Calculated properties

Compound & Symmetry & Method & Volume per atom [A^3/atom] \\
\hline
MgK$_{2}$GeO$_{4}$ & I$\bar{4}$, tetragonal & r2SCAN+D3(BJ)-ATM & 15.2 \\
Tl$_{2}$VF$_{4}$ & I4/mmm, tetragonal & r2SCAN meta-GGA & 17.1 \\